1. Hf2TiSnO8 in Immm: optB88-vdW (remark: doubtful: it includes the strain energy of another functional's geometry) enthalpy of mixing ΔH_mix from the Cmmm end members HfTiO4 and HfSnO4 15.58 meV atom⁻¹